compound & case & functional & remark & result \\
\hline
zero-bias MIM junction of FE Hf$_{0.5}$Zr$_{0.5}$O$_2$(001) (Pca2_1) with Al(110) on both sides & 8 cation planes thick, ordered alloy, fcc Al strained to fit the film, abrupt single-domain model, polarization counted from cubic fluorite, at the interface that the polarization points toward & r2SCAN+rVV10 & not checked against measurements; the electrode is strained by up to 6.9%; an electrode reconstructed & areal number density of film O to electrode Al contacts 10.1 per nm²; min. contact length (film O to electrode Al) 1.83 Å; average O(film)–Al(electrode) contact distance 1.86 Å; areal number density of film Zr to electrode Al contacts 13.9 per nm²; min. contact length (film Zr to electrode Al) 2.83 Å; average Zr(film)–Al(electrode) contact distance 3.06 Å \\
a shorted capacitor of polar (Pca21) Hf0.5Zr0.5O2 (001) between IrAl(110) electrodes & 8 cation planes thick, ordered alloy, CsCl-type IrAl strained to fit the film, abrupt single-domain model, polarization counted from cubic fluorite, at the interface that the polarization points toward & r2SCAN+rVV10 & not checked against measurements & areal number density of film O to electrode Al contacts 3.8 per nm²; min. contact length (film O to electrode Al) 1.83 Å; average O(film)–Al(electrode) contact distance 1.89 Å; areal number density of film O to electrode Ir contacts 2.5 per nm²; min. contact length (film O to electrode Ir) 2.11 Å; average O(film)–Ir(electrode) contact distance 2.16 Å \\
tetragonal P4mm KNbO$_3$(001) ferroelectric capacitor with Al(001) electrodes under short-circuit boundary conditions & 17 cation planes thick, ending in NbO2, fcc Al strained to fit the film, abrupt single-domain model, at the interface that the polarization points away from & r2SCAN+rVV10 & not checked against measurements & areal number density of film O to electrode Al contacts 12.7 per nm²; min. contact length (film O to electrode Al) 1.98 Å; average O(film)–Al(electrode) contact distance 1.98 Å; areal number density of film Nb to electrode Al contacts 25.4 per nm²; min. contact length (film Nb to electrode Al) 3.00 Å; average Nb(film)–Al(electrode) contact distance 3.00 Å \\